compound	symmetry	system	functional	remark	result
Cd5ZnSeSTe4	P3m1	1 + 1 superlattice	SCAN+rVV10	doubtful: it includes the strain energy of another functional's geometry	formation energy -0.50 eV per atom
PtCoMoFe	P4/nmm	1 + 1 superlattice	WC	-	net magnetic moment 0.94 μB per atom
GaInCo4Nb4	Pmc2_1	2 + 2 superlattice	N12	doubtful: it includes the strain energy of another functional's geometry	formation energy -0.27 eV per atom
PdPtIn3Ga	Pma2	2 + 2 superlattice	PET-MAD-S 1.6 (machine-learned potential)	-	formation energy -0.51 eV per atom
RuKCsI6	F-43m	1 + 1 superlattice	PBEsol+DMFT	-	largest lasting moment of a d shell in the paramagnet 1.766 μB; largest instantaneous moment of a d shell 2.146 μB
MnWTi	I4mm	-	RPA@r2SCAN	-	formation energy -0.12 eV per atom
Zn2SeS	P4/nmm	4 + 4 superlattice	PET-OMAD-S (machine-learned potential)	-	volume 17.1 Å³ per atom
Al2CuAgSe2Te2	C2	-	mBJ	-	mean electron effective mass 0.21 electron masses